DFT results

bare Cu(100) surface, ordered monolayer of the thiol C6H6S (R-SH → RS* + ½ H2, R = phenyl), molecular coverage 5.26 nm⁻², 2 per periodic cell
functional: rev-vdW-DF2
remark: not checked against measurements; without the metal adatoms that real thiolates bind
reaction energy per molecule (from the uncoated surface and the gas, negative if favourable): -1.69 eV
reaction energy per area (from the uncoated surface and the gas, negative if favourable): -8.9 eV/nm²